Computed values

According to DFT (PBEsol), trigonal O2Ti [P3221, trigonal] has a bulk modulus B of 50 GPa. Experimentally, O2Ti (rutile, P42/mnm) has a bulk modulus of 216 GPa (298 K).